Relaxed structures from a DFT study of HfH(cyclo[CCHCHCHCH])Cp adsorbed on Hf/N-terminated HfN(100)

They can include metastable forms and reference structures, such as a clean host or a free molecule. Learned potentials proposed many of the starting structures, and made any amorphous part.

A slab (C10H10Hf61N60), relaxed in rev-vdW-DF2 with the first 60 atoms held:
141
Lattice="13.205 0 0 -6.2141 11.6514 0 0 0 25" pbc="T T F"
N 0.01 0 6
Hf 8.166 0.388 6
N 3.117 0.777 6
Hf 11.273 1.165 6
N 6.224 1.554 6
Hf 1.175 1.942 6
N 9.331 2.33 6
Hf 4.282 2.719 6
N -0.767 3.107 6
Hf 7.389 3.495 6
N 2.34 3.884 6
Hf 10.496 4.272 6
N 5.447 4.661 6
Hf 0.398 5.049 6
N 8.554 5.437 6
Hf 3.505 5.826 6
N -1.544 6.214 6
Hf 6.613 6.603 6
N 1.563 6.991 6
Hf -3.485 7.379 6
N 4.671 7.768 6
Hf -0.378 8.156 6
N 7.778 8.544 6
Hf 2.729 8.933 6
N -2.32 9.321 6
Hf 5.836 9.71 6
N 0.787 10.098 6
Hf -4.262 10.486 6
N 3.894 10.875 6
Hf -1.155 11.263 6
Hf 0.01 0 8.265
N 8.166 0.388 8.265
Hf 3.117 0.777 8.265
N 11.273 1.165 8.265
Hf 6.224 1.554 8.265
N 1.175 1.942 8.265
Hf 9.331 2.33 8.265
N 4.282 2.719 8.265
Hf -0.767 3.107 8.265
N 7.389 3.495 8.265
Hf 2.34 3.884 8.265
N 10.496 4.272 8.265
Hf 5.447 4.661 8.265
N 0.398 5.049 8.265
Hf 8.554 5.437 8.265
N 3.505 5.826 8.265
Hf -1.544 6.214 8.265
N 6.613 6.603 8.265
Hf 1.563 6.991 8.265
N -3.485 7.379 8.265
Hf 4.671 7.768 8.265
N -0.378 8.156 8.265
Hf 7.778 8.544 8.265
N 2.729 8.933 8.265
Hf -2.32 9.321 8.265
N 5.836 9.71 8.265
Hf 0.787 10.098 8.265
N -4.262 10.486 8.265
Hf 3.894 10.875 8.265
N -1.155 11.263 8.265
Hf 11.252 1.164 10.533
Hf 1.172 1.944 10.524
Hf 4.3 2.708 10.517
Hf 7.393 3.467 10.53
Hf 10.489 4.26 10.536
Hf 0.393 5.051 10.524
Hf 3.5 5.825 10.523
Hf 6.618 6.6 10.522
Hf -3.482 7.375 10.527
Hf -0.372 8.165 10.536
Hf 2.723 8.947 10.529
Hf 5.822 9.717 10.536
Hf -4.259 10.479 10.522
N 3.883 10.878 10.55
Hf -1.133 11.273 10.524
N 0.008 0.002 10.56
Hf 8.159 0.39 10.623
N 3.12 0.773 10.567
N 6.225 1.55 10.55
N 9.325 2.322 10.586
N -0.773 3.103 10.567
N 2.342 3.881 10.569
N 5.452 4.657 10.567
N 8.552 5.426 10.57
N -1.545 6.212 10.564
N 1.563 6.995 10.568
N 4.668 7.766 10.56
N 7.776 8.544 10.569
N -2.313 9.326 10.571
N 0.793 10.11 10.624
Hf 0.026 0.005 12.701
Hf 3.106 0.774 12.707
Hf -0.756 3.11 12.716
Hf 2.337 3.883 12.711
Hf 5.441 4.669 12.707
Hf 8.556 5.446 12.715
Hf -1.544 6.213 12.713
Hf 1.562 6.972 12.717
Hf 4.672 7.75 12.701
Hf 7.779 8.54 12.717
Hf -2.335 9.31 12.716
N 11.3 1.165 12.821
Hf 9.354 2.343 12.842
N 4.252 2.735 12.792
N 7.382 3.514 12.812
N 2.738 8.907 12.808
N 5.857 9.693 12.832
Hf 0.77 10.061 12.838
Hf 3.932 10.857 12.759
N -1.179 11.251 12.797
N 8.166 0.372 12.939
Hf 6.174 1.588 12.868
N 1.178 1.943 12.858
N 10.499 4.274 12.858
N 0.395 5.048 12.859
N 3.503 5.821 12.857
N 6.614 6.598 12.855
N -3.487 7.375 12.86
N -0.383 8.15 12.873
N -4.258 10.483 12.854
H 4.939 10.372 14.719
H 9.228 1.972 14.848
C 6.133 1.544 15.106
Hf 8.203 0.39 15.296
H 2.773 8.896 15.412
C 4.109 10.711 15.36
H -0.989 11.174 15.528
H 7.317 3.343 15.725
C 5.843 0.35 15.87
C 3.075 9.837 15.859
C 6.897 2.373 15.988
H 11.228 0.92 16.242
C 10.505 0.112 16.321
C 2.637 10.371 17.092
C 6.439 0.46 17.156
C 7.106 1.712 17.223
C 3.399 11.543 17.38
H 1.871 9.936 17.727
H 0.154 11.389 17.966
H 7.652 2.102 18.08
H 9.5 0.522 18.257

A slab (C10H10Hf61N60), relaxed in rev-vdW-DF2 with the first 60 atoms held:
141
Lattice="13.205 0 0 -6.2141 11.6514 0 0 0 25" pbc="T T F"
N 0.01 0 6
Hf 8.166 0.388 6
N 3.117 0.777 6
Hf 11.273 1.165 6
N 6.224 1.554 6
Hf 1.175 1.942 6
N 9.331 2.33 6
Hf 4.282 2.719 6
N -0.767 3.107 6
Hf 7.389 3.495 6
N 2.34 3.884 6
Hf 10.496 4.272 6
N 5.447 4.661 6
Hf 0.398 5.049 6
N 8.554 5.437 6
Hf 3.505 5.826 6
N -1.544 6.214 6
Hf 6.613 6.603 6
N 1.563 6.991 6
Hf -3.485 7.379 6
N 4.671 7.768 6
Hf -0.378 8.156 6
N 7.778 8.544 6
Hf 2.729 8.933 6
N -2.32 9.321 6
Hf 5.836 9.71 6
N 0.787 10.098 6
Hf -4.262 10.486 6
N 3.894 10.875 6
Hf -1.155 11.263 6
Hf 0.01 0 8.265
N 8.166 0.388 8.265
Hf 3.117 0.777 8.265
N 11.273 1.165 8.265
Hf 6.224 1.554 8.265
N 1.175 1.942 8.265
Hf 9.331 2.33 8.265
N 4.282 2.719 8.265
Hf -0.767 3.107 8.265
N 7.389 3.495 8.265
Hf 2.34 3.884 8.265
N 10.496 4.272 8.265
Hf 5.447 4.661 8.265
N 0.398 5.049 8.265
Hf 8.554 5.437 8.265
N 3.505 5.826 8.265
Hf -1.544 6.214 8.265
N 6.613 6.603 8.265
Hf 1.563 6.991 8.265
N -3.485 7.379 8.265
Hf 4.671 7.768 8.265
N -0.378 8.156 8.265
Hf 7.778 8.544 8.265
N 2.729 8.933 8.265
Hf -2.32 9.321 8.265
N 5.836 9.71 8.265
Hf 0.787 10.098 8.265
N -4.262 10.486 8.265
Hf 3.894 10.875 8.265
N -1.155 11.263 8.265
Hf 8.172 0.387 10.527
Hf 11.281 1.177 10.536
Hf 1.166 1.961 10.533
Hf 4.269 2.727 10.536
Hf 7.394 3.491 10.522
N 2.332 3.891 10.549
Hf 10.523 4.282 10.53
Hf 3.491 5.824 10.529
Hf 6.611 6.608 10.523
Hf -3.467 7.368 10.517
Hf -0.377 8.132 10.524
Hf 2.724 8.922 10.536
Hf 5.831 9.713 10.524
Hf -4.266 10.487 10.524
Hf -1.148 11.263 10.522
N 0.011 0.007 10.567
N 3.114 0.778 10.56
N 6.224 1.555 10.569
N 9.34 2.337 10.57
N -0.763 3.116 10.585
N 5.447 4.663 10.56
Hf 0.393 5.054 10.624
N 8.559 5.435 10.567
N -1.54 6.214 10.551
N 1.556 6.979 10.624
N 4.666 7.766 10.568
N 7.781 8.544 10.569
N -2.316 9.319 10.567
N 0.786 10.089 10.571
N 3.895 10.877 10.564
Hf 3.12 0.76 12.701
Hf 6.228 1.554 12.717
Hf 9.324 2.325 12.715
Hf 5.463 4.668 12.701
Hf 8.543 5.438 12.707
Hf 4.686 7.777 12.718
Hf 7.777 8.547 12.711
Hf -2.323 9.332 12.707
Hf 0.79 10.116 12.716
Hf 3.895 10.875 12.714
Hf -6.202 11.64 12.716
N 1.187 1.918 12.822
N 4.307 2.707 12.83
Hf -0.769 3.081 12.84
Hf 2.374 3.859 12.757
N 10.476 4.27 12.812
N 3.533 5.829 12.812
Hf 1.589 7.022 12.84
N -3.514 7.398 12.792
N -0.379 8.182 12.795
N 8.169 0.391 12.86
N 11.273 1.161 12.858
N 7.394 3.496 12.855
N 0.412 5.056 12.941
Hf -1.598 6.241 12.868
N 6.616 6.607 12.857
N 2.732 8.939 12.873
N 5.835 9.713 12.859
N -4.261 10.483 12.858
N -1.151 11.261 12.854
H 3.289 3.202 14.705
H -0.522 3.374 14.846
C -1.566 6.31 15.106
Hf 0.411 5.011 15.296
C 2.587 3.749 15.355
H 3.553 5.782 15.483
H -0.195 8.058 15.5
H 10.594 4.437 15.756
C 2.86 5.057 15.898
C -0.636 7.129 15.855
C -1.943 5.261 16.004
H 1.356 2.049 16.155
C 1.728 3.063 16.277
C 2.16 5.153 17.123
C -0.452 6.567 17.147
C -1.255 5.399 17.234
C 1.474 3.921 17.356
H 2.174 6.01 17.789
H 0.16 6.977 17.948
H -1.343 4.747 18.102
H 0.848 3.694 18.214

A slab (C10H10Hf61N60), relaxed in rev-vdW-DF2 with the first 60 atoms held:
141
Lattice="13.205 0 0 -6.2141 11.6514 0 0 0 25" pbc="T T F"
N 0.01 0 6
Hf 8.166 0.388 6
N 3.117 0.777 6
Hf 11.273 1.165 6
N 6.224 1.554 6
Hf 1.175 1.942 6
N 9.331 2.33 6
Hf 4.282 2.719 6
N -0.767 3.107 6
Hf 7.389 3.495 6
N 2.34 3.884 6
Hf 10.496 4.272 6
N 5.447 4.661 6
Hf 0.398 5.049 6
N 8.554 5.437 6
Hf 3.505 5.826 6
N -1.544 6.214 6
Hf 6.613 6.603 6
N 1.563 6.991 6
Hf -3.485 7.379 6
N 4.671 7.768 6
Hf -0.378 8.156 6
N 7.778 8.544 6
Hf 2.729 8.933 6
N -2.32 9.321 6
Hf 5.836 9.71 6
N 0.787 10.098 6
Hf -4.262 10.486 6
N 3.894 10.875 6
Hf -1.155 11.263 6
Hf 0.01 0 8.265
N 8.166 0.388 8.265
Hf 3.117 0.777 8.265
N 11.273 1.165 8.265
Hf 6.224 1.554 8.265
N 1.175 1.942 8.265
Hf 9.331 2.33 8.265
N 4.282 2.719 8.265
Hf -0.767 3.107 8.265
N 7.389 3.495 8.265
Hf 2.34 3.884 8.265
N 10.496 4.272 8.265
Hf 5.447 4.661 8.265
N 0.398 5.049 8.265
Hf 8.554 5.437 8.265
N 3.505 5.826 8.265
Hf -1.544 6.214 8.265
N 6.613 6.603 8.265
Hf 1.563 6.991 8.265
N -3.485 7.379 8.265
Hf 4.671 7.768 8.265
N -0.378 8.156 8.265
Hf 7.778 8.544 8.265
N 2.729 8.933 8.265
Hf -2.32 9.321 8.265
N 5.836 9.71 8.265
Hf 0.787 10.098 8.265
N -4.262 10.486 8.265
Hf 3.894 10.875 8.265
N -1.155 11.263 8.265
Hf 8.174 0.391 10.527
Hf 1.161 1.935 10.513
Hf 4.279 2.724 10.533
N -0.769 3.107 10.547
Hf 7.386 3.489 10.53
Hf 10.497 4.266 10.509
Hf 0.388 5.037 10.498
Hf 3.5 5.821 10.534
Hf 6.608 6.599 10.529
Hf -3.482 7.379 10.533
Hf -0.383 8.148 10.533
Hf 2.732 8.943 10.532
Hf 5.836 9.723 10.53
Hf -4.269 10.482 10.528
Hf -1.158 11.259 10.53
N 0.012 0.001 10.572
N 3.11 0.778 10.572
Hf 11.278 1.177 10.624
N 6.223 1.549 10.566
N 9.339 2.331 10.598
N 2.332 3.879 10.601
N 5.442 4.661 10.567
N 8.556 5.434 10.575
N -1.546 6.208 10.602
N 1.562 6.988 10.584
N 4.667 7.771 10.574
N 7.772 8.542 10.567
N -2.319 9.317 10.567
N 0.786 10.096 10.571
N 3.9 10.884 10.596
Hf 3.135 0.773 12.712
Hf 6.206 1.551 12.714
N 1.198 1.933 12.743
N 10.461 4.293 12.733
Hf 5.435 4.652 12.722
N 0.414 5.077 12.691
Hf 8.537 5.452 12.716
Hf 1.558 6.987 12.733
Hf 4.673 7.758 12.717
Hf 7.778 8.531 12.714
Hf -2.325 9.309 12.719
Hf 0.771 10.099 12.715
N 8.14 0.384 12.819
N 11.297 1.188 12.814
Hf 9.29 2.359 12.804
Hf -0.744 3.156 12.817
Hf 2.311 3.89 12.781
Hf -1.528 6.19 12.796
N 5.835 9.684 12.816
Hf 3.878 10.866 12.797
Hf -6.17 11.634 12.819
N 4.265 2.717 12.876
N 7.376 3.499 12.876
N 3.495 5.826 12.852
N 6.601 6.601 12.862
N -3.484 7.366 12.877
N -0.378 8.149 12.85
N 2.724 8.934 12.863
N -4.256 10.478 12.859
N -1.16 11.255 12.863
H 12.927 0.223 14.801
Hf 11.36 1.346 15.021
C -0.728 3.349 15.16
C -1.216 4.716 15.321
H 3.186 10.357 15.28
H 1.398 2.643 15.431
C 0.708 3.488 15.372
H -2.278 4.976 15.366
H 8.238 1.12 15.692
C 1.038 4.824 15.701
C -0.156 5.585 15.674
C 3.627 11.2 15.825
H 2.022 5.185 16.004
H -0.254 6.634 15.958
C 9.199 0.807 16.09
H 5.49 10.297 16.689
C 4.786 11.124 16.658
C 9.973 1.485 17.077
C 11.076 0.66 17.425
H 9.764 2.473 17.483
H 11.863 0.914 18.132

A slab (C10H10Hf61N60), relaxed in rev-vdW-DF2 with the first 60 atoms held:
141
Lattice="13.205 0 0 -6.2141 11.6514 0 0 0 25" pbc="T T F"
N 0.01 0 6
Hf 8.166 0.388 6
N 3.117 0.777 6
Hf 11.273 1.165 6
N 6.224 1.554 6
Hf 1.175 1.942 6
N 9.331 2.33 6
Hf 4.282 2.719 6
N -0.767 3.107 6
Hf 7.389 3.495 6
N 2.34 3.884 6
Hf 10.496 4.272 6
N 5.447 4.661 6
Hf 0.398 5.049 6
N 8.554 5.437 6
Hf 3.505 5.826 6
N -1.544 6.214 6
Hf 6.613 6.603 6
N 1.563 6.991 6
Hf -3.485 7.379 6
N 4.671 7.768 6
Hf -0.378 8.156 6
N 7.778 8.544 6
Hf 2.729 8.933 6
N -2.32 9.321 6
Hf 5.836 9.71 6
N 0.787 10.098 6
Hf -4.262 10.486 6
N 3.894 10.875 6
Hf -1.155 11.263 6
Hf 0.01 0 8.265
N 8.166 0.388 8.265
Hf 3.117 0.777 8.265
N 11.273 1.165 8.265
Hf 6.224 1.554 8.265
N 1.175 1.942 8.265
Hf 9.331 2.33 8.265
N 4.282 2.719 8.265
Hf -0.767 3.107 8.265
N 7.389 3.495 8.265
Hf 2.34 3.884 8.265
N 10.496 4.272 8.265
Hf 5.447 4.661 8.265
N 0.398 5.049 8.265
Hf 8.554 5.437 8.265
N 3.505 5.826 8.265
Hf -1.544 6.214 8.265
N 6.613 6.603 8.265
Hf 1.563 6.991 8.265
N -3.485 7.379 8.265
Hf 4.671 7.768 8.265
N -0.378 8.156 8.265
Hf 7.778 8.544 8.265
N 2.729 8.933 8.265
Hf -2.32 9.321 8.265
N 5.836 9.71 8.265
Hf 0.787 10.098 8.265
N -4.262 10.486 8.265
Hf 3.894 10.875 8.265
N -1.155 11.263 8.265
Hf 8.188 0.384 10.535
Hf 1.157 1.944 10.53
Hf 4.278 2.721 10.528
Hf 7.399 3.487 10.53
Hf 10.509 4.25 10.536
Hf 0.392 5.035 10.537
Hf 3.499 5.829 10.526
Hf 6.608 6.604 10.523
Hf -3.479 7.38 10.52
Hf -0.378 8.156 10.524
Hf 2.737 8.957 10.532
Hf 5.817 9.736 10.502
Hf -4.268 10.497 10.53
Hf -1.155 11.26 10.527
N 0.003 0.007 10.577
N 3.111 0.782 10.568
Hf 11.262 1.162 10.617
N 6.228 1.551 10.569
N 9.335 2.321 10.57
N -0.771 3.096 10.591
N 2.336 3.881 10.564
N 5.448 4.659 10.566
N 8.559 5.435 10.55
N -1.542 6.206 10.565
N 1.565 6.999 10.57
N 4.67 7.779 10.574
N 7.77 8.553 10.556
N -2.322 9.323 10.563
N 0.791 10.101 10.58
N 3.898 10.883 10.614
Hf 3.122 0.779 12.714
Hf 6.201 1.548 12.71
Hf 2.356 3.892 12.717
Hf 5.445 4.668 12.714
Hf 8.552 5.463 12.69
Hf -1.546 6.229 12.71
Hf 1.561 6.986 12.714
Hf 4.674 7.756 12.717
Hf 7.789 8.53 12.688
Hf -2.323 9.321 12.715
N 5.858 9.679 12.686
Hf 0.77 10.097 12.725
N 8.134 0.374 12.834
N 1.199 1.941 12.816
Hf 9.29 2.351 12.776
Hf -0.727 3.128 12.849
N 7.365 3.513 12.815
N 10.488 4.301 12.797
N 2.72 8.921 12.837
N -4.257 10.48 12.848
Hf -6.187 11.649 12.792
N 11.27 1.183 12.905
N 4.28 2.721 12.859
N 0.404 5.059 12.866
N 3.504 5.832 12.863
N 6.611 6.612 12.858
N -3.482 7.382 12.856
N -0.377 8.157 12.854
N -1.157 11.263 12.862
Hf 3.896 10.834 12.996
H 7.034 10.504 14.648
H 8.377 3.25 14.675
H -0.635 2.612 14.871
C 4.803 10.646 15.113
C 6.235 11.064 15.176
Hf 11.134 1.348 15.262
C 9.136 2.911 15.395
H 10.684 4.524 15.365
C 10.243 3.669 15.867
H 8.069 1.148 16.277
C 8.881 1.869 16.34
C 4.354 10.854 16.453
C 6.539 11.563 16.5
H 3.328 10.698 16.79
H 0.524 0.24 16.853
C 10.697 3.076 17.073
C 5.385 11.373 17.281
C 9.813 2.006 17.387
H -1.67 3.415 17.677
H 9.858 1.385 18.274
H 5.301 11.624 18.337
